[DFT-r2SCAN] CaAl2Si2-type Cd2BaAs2: single-crystal elastic constant C33 = 87.25 GPa, single-crystal elastic constant C44 = 26.47 GPa, Poisson's ratio (Voigt–Reuss–Hill average) = 0.253, longitudinal sound velocity v_l (polycrystalline) = 3.829 km s⁻¹, aggregate shear-wave velocity V_S = 2.203 km s⁻¹, elastic Debye temperature θ_D = 240.8 K
[WC] CdSiSb2 (space group P4/mmm, no. 123), in the unit cell of ZnSiSb2 (remark: doubtful): average v_F = 9.732 10⁵ m/s
[HSE06@PBE] Mo4S7Se (space group Pm): theoretical E_g^dir = 1.791 eV
[DFT-PBE] C54 TiGe2 (space group Fddd), +1.5% uniaxial strain along [010], other dimensions held: electronic density of states near the Fermi level (within about 0.2 eV) = 0.359 states/eV per atom